- P63/mmc MoS2(0001) on F-43m CdTe(111)B: r²SCAN+rVV10 work of separation 0.343 J/m², shortest distance across 2.98 Å, interface dipole -0.235 eV
- orthorhombic SrN6(011) covered by cubic CsF(110), lattice match 3: r²SCAN+rVV10 work of separation 0.509 J/m², shortest distance across 2.45 Å, interface dipole -3.51 eV
- hexagonal MoTe2(0001) covered by cubic SrS(100): r²SCAN+rVV10 work of separation 0.354 J/m², shortest distance across 3.75 Å, interface dipole -0.285 eV
- hexagonal AlN(10-10) covered by cubic Ir(100), lattice match 2: r²SCAN+rVV10 (remark: this method failed a lab check: work of separation) work of separation 3.26 J/m²
- orthorhombic YScO3(001) covered by orthorhombic GdScO3(100), lattice match 4: r²SCAN+rVV10 work of separation 2.89 J/m², shortest distance across 2.05 Å, interface dipole -0.0744 eV
- tetragonal AgInS2(110) covered by cubic Au(110): r²SCAN+rVV10 (remark: this method failed a lab check: work of separation) work of separation 1.20 J/m²
- rhombohedral RbTmO2(10-14) covered by cubic RbBr(110), lattice match 2: r²SCAN+rVV10 work of separation 0.280 J/m², shortest distance across 2.93 Å, interface dipole 0.236 eV
- orthorhombic TiSi(210) covered by cubic MgAu(100): r²SCAN+rVV10 work of separation 2.21 J/m², shortest distance across 2.42 Å, contact potential 0.344 eV